We ran r²SCAN on CaLaZn2Ga2 (P-3m1) and found that its ρλ product along the least favorable axis is 22.4 ×10⁻¹⁶ Ω m².
When cubic Ca3MgO (Pm-3m, No. 221) is calculated with r²SCAN, the CIE 1976 lightness is 68, the color coordinate a* is 5, the b* value is -10 and the chroma (C*ab) is 11.